With r2SCAN, we obtain for substitutional C on the O site plus added H near the a-SiO2/a-InGaZnO4 heterointerface (interface model 2) (1.7 Å into the amorphous SiO2 from interface 1) (remark: one site in one model; shallow levels aren't counted; the passivant doesn't stay bonded at the defect; a nearby site is lower; a lower state of another sort isn't counted; includes a wider rearrangement of the stack; a more oxidized form may be more stable) a stable defect charge at EF − EV = 0, with EV that of a-InGaZnO4 of 5 e.
Calculations on N_O near the a-Al2O3/a-InGaZnO4 interface (6.6 Å into the amorphous InGaZnO4 from interface 2) with HISS (remark: one site in one model; shallow levels aren't counted; includes a wider rearrangement of the stack; a more oxidized form may be more stable) yield a stable defect charge at EF − EV = 0, with EV that of a-InGaZnO4 of 5 e and a stable charge state with the Fermi level at the conduction band minimum of a-InGaZnO4 of -1 e.